monoclinic NaAmTiO4 in P2_1/m | r²SCAN | electron occupation of the 6d subshell per americium atom 1.2 | Am 6d-band center vs. EF (occupied states) -4.47 eV | electron occupation of the 5f subshell per americium atom 6.2 | Am 5f-band center vs. EF (occupied states) -0.98 eV | electron occupation of the 3d subshell per titanium atom 2.0 | Ti 3d-band center vs. EF (occupied states) -5.22 eV
cubic MgTiRhZn in F-43m | r²SCAN | electron occupation of the 3d subshell per titanium atom 3.1 | Ti 3d-band center vs. EF (occupied states) -1.76 eV | electron occupation of the 4d subshell per rhodium atom 8.6 | Rh 4d-band center vs. EF (occupied states) -2.72 eV | electron occupation of the 3d subshell per zinc atom 9.9 | Zn 3d-band center vs. EF (occupied states) -7.46 eV